Calculated properties

CsThTa<sub>2</sub>N<sub>5</sub> [P4/mmm] | DFT (r2SCAN) | volume 14.7 Å³/atom
CoFe2CrO6 [R3] | hybrid DFT (HSE06) | volume 9.6 Å³/atom
CuAlO(PO<sub>4</sub>) [C2/m] | DFT (r2SCAN) | volume 11.2 Å³/atom
ullmannite-type BiIrSe | r2SCAN+rVV10 | volume 21.0 Å³/atom